Simulation summary

Within DFT (r2SCAN), the Zr_Ti substitutional defect at the (113) twin boundary in C54-type TiSi2 (1 solute atom per 0.72 nm², axes chosen with a < b < c) (remark: not checked against measurements) is found to have a segregation energy from a substitutional site in bulk TiSi2 (negative if bound) (most stable site) of -0.44 eV.